{"formula": "B₄C", "sg": "Cm", "case": "sulfur incorporated on the carbon sublattice, site 2a at 0.2 0 0.99, in the growth that favours it most", "xc": "r2SCAN with HSE06 band edges", "formation energy with the Fermi level at midgap [eV]": 5.35}